First-principles data

According to HSEsol, the (100) NiTa8 surface (I4/mmm, No. 139) (9.5 Å film) has a theoretical energy gap of 0.00 eV.

According to LDA, a thin film exposing the (11-20) face of ZnBeS2 (about 7 Å thick ({110} on the underlying cubic axes), with O for the outermost S) has a theoretical E_g (direct) of 2.457 eV.